beta-Si3N4 (P63/m), P on Si's site next to Ti on Si's site, charge -2, C1 symmetry / DFT-r2SCAN / bond length P-N (the shortest at the defect): 1.660 Å / net spin moment: 1 μB